Calculated properties

formula, symmetry, case, theory, electron effective mass m* [m0]
GeI2, No. 166, "freestanding sheet, 1-layer slab", hybrid DFT (HSE06), 0.23